Calculations on a sheet of Bi2S3 with PET-OMat-S (machine-learned potential) (remark: without LO-TO splitting) yield a highest-frequency Γ mode without LO–TO splitting of 255 cm-1.
Calculations on Li2MgZrO4 [I-4m2] (uniaxial [001] strain of -0.8%) with r²SCAN (remark: without LO-TO splitting) yield a highest-frequency Γ mode without LO–TO splitting of 551 cm-1.
Calculations on SnGe3 [P-3m1] (under biaxial strain of +1.6% in the (0001) plane, other dimensions fixed) with GGA-PBEsol (remark: without LO-TO splitting) yield a highest-frequency Γ mode without LO–TO splitting of 261 cm-1.
Calculations on CdZn2O3 [P63mc] (uniaxial [0001] strain of +2.4%) with GGA-PBEsol (remark: without LO-TO splitting) yield a highest-frequency Γ mode without LO–TO splitting of 555 cm-1.
With MACE-MPA-0+D3(BJ) (machine-learned potential), we obtain for HfZrSn2S8 [C2/m] (remark: without LO-TO splitting) a highest-frequency Γ mode without LO–TO splitting of 333 cm-1.
With PET-OMAD-S (machine-learned potential), we obtain for rock salt ScSb (remark: without LO-TO splitting) a highest-frequency Γ mode without LO–TO splitting of 214 cm-1.
Calculations on HfSi2GeO8 [Pm] with GGA-PBEsol (remark: without LO-TO splitting) yield a highest-frequency Γ mode without LO–TO splitting of 1074 cm-1.
Calculations on Sc2InGaSe6 [P-3m1] with GGA-PBE (remark: without LO-TO splitting) yield a highest-frequency Γ mode without LO–TO splitting of 307 cm-1.